Calculated properties

Q: What does PET-MAD-S 1.6 (machine-learned potential) give for monoclinic Zn<sub>4</sub>CdS<sub>4</sub>Se in Cm, no. 8?
A: The heat of formation is -0.95 eV/atom.

Task: estimate the SevenNet-l3i5 (machine-learned potential) result for orthorhombic SnSi<sub>2</sub>C<sub>3</sub> in Cmc2<sub>1</sub>, no. 36.
Answer: heat of formation 0.14 eV/atom

Task: estimate the MACE-MPA-0 (machine-learned potential) result for tetragonal Nb<sub>4</sub>PBr in P4mm, no. 99.
Answer: heat of formation -0.36 eV/atom

Q: What does optB86b-vdW give for Ba2Sr2Hf3ZrO12 in P4mm (remark: doubtful: it includes the strain energy of another functional's geometry)?
A: The heat of formation is -3.61 eV/atom.

Experiment gives AlAs (F-43m) a formation enthalpy of -28 kcal/mol, or -0.607 eV/atom.
Q: What does DFT (LDA) give for wurtzite AlAs in P6<sub>3</sub>mc, no. 186 (remark: doubtful: it includes the strain energy of another functional's geometry)?
A: The heat of formation is -0.49 eV/atom.

Task: estimate the DFT (PBE) result for NiCuAl in Imm2.
Answer: heat of formation -0.35 eV/atom

Q: What does revTPSS give for orthorhombic GaAlNAs in Pmc2<sub>1</sub>, no. 26 (remark: doubtful: it includes the strain energy of another functional's geometry)?
A: The heat of formation is -0.45 eV/atom.

Task: estimate the LAK result for ScCuS2 in P3m1 (remark: doubtful: it includes the strain energy of another functional's geometry).
Answer: heat of formation -1.50 eV/atom

Q: What does revPBE+D3(BJ) give for orthorhombic HInO<sub>2</sub> in Pmn2<sub>1</sub>, no. 31 (remark: doubtful: it includes the strain energy of another functional's geometry)?
A: The heat of formation is -1.43 eV/atom.

Task: estimate the PET-MAD-S 1.6 (machine-learned potential) result for orthorhombic YSc<sub>2</sub>N<sub>3</sub> in Immm, no. 71.
Answer: heat of formation -2.09 eV/atom

Task: estimate the DFT (PBEsol) result for rhombohedral Li<sub>3</sub>NbTeS<sub>3</sub> in R3m, no. 160.
Answer: heat of formation -1.00 eV/atom

Q: What does DFT (PBEsol) give for CsRbAs2O4 in Pmc21?
A: The heat of formation is -1.51 eV/atom.

Task: estimate the WC result for monoclinic Sc<sub>4</sub>AlGaN<sub>6</sub> in C2/m, no. 12 (remark: doubtful: it includes the strain energy of another functional's geometry).
Answer: heat of formation -1.56 eV/atom

Task: estimate the SCAN result for hexagonal Hf<sub>2</sub>Ti<sub>2</sub>AlN<sub>3</sub> in P6<sub>3</sub>/mmc, no. 194 (remark: doubtful: it includes the strain energy of another functional's geometry).
Answer: heat of formation -1.58 eV/atom

Q: What does SevenNet-l3i5 (machine-learned potential) give for cubic ordered Sn<sub>0.375</sub>Si<sub>0.625</sub> in P-43m, no. 215?
A: The heat of formation is 0.17 eV/atom.

Q: What does DFT (r2SCAN) give for trigonal Zr<sub>2</sub>AlRu<sub>3</sub> in P-3m1, no. 164?
A: The heat of formation is -0.78 eV/atom.

Q: What does DFT (r2SCAN) give for cubic MnFePdSi in F-43m, no. 216 (remark: doubtful: it includes the strain energy of another functional's geometry)?
A: The heat of formation is -0.29 eV/atom.

Q: What does DFT (PBE) give for monoclinic NbWS<sub>4</sub> in Pm, no. 6 (remark: doubtful: it includes the strain energy of another functional's geometry)?
A: The heat of formation is -1.00 eV/atom.

Q: What does DFT (PBE) give for hexagonal Ta<sub>3</sub>Nb<sub>2</sub>VN<sub>6</sub> in P-6, no. 174?
A: The heat of formation is -1.13 eV/atom.

Q: What does DFT (PBE) give for CdSnMoO6 in P312?
A: The heat of formation is -1.58 eV/atom.

Task: estimate the DFT (PBE) result for cubic Ca<sub>3</sub>CTe in Pm-3m, no. 221.
Answer: heat of formation -0.58 eV/atom

Task: estimate the DFT (PBEsol) result for Ba3B6Sn2O16 in P-1.
Answer: heat of formation -2.50 eV/atom

Task: estimate the DFT (PBEsol) result for tetragonal YTeF in P4/nmm, no. 129.
Answer: heat of formation -2.59 eV/atom

Task: estimate the RPBE result for monoclinic HfSnS<sub>4</sub> in P2<sub>1</sub>, no. 4 (remark: doubtful: it includes the strain energy of another functional's geometry).
Answer: heat of formation -0.72 eV/atom